Computed values

formula	case	functional	remark	silicon–hydrogen bond length [Å]	smallest bond length d(Si–Si) [Å]	length of the longest silicon–silicon bond [Å]	Si–Ni(ads) bond length [Å]
Si(100)-(2×1) with the dangling bond of every dimer atom saturated by one H	surface Si atom (bonded to H and 2 Si, and to Ni of the adsorbate; 0.3 Å above the adsorbate-free surface's top heavy atom) beside the adsorbed product of the step Si-H* + NiCp2 → Si-Ni(C5H5)* + CpH, coverage 0.85 per nm²	r2SCAN+rVV10	the product may have lower forms	1.50	2.39	2.42	2.34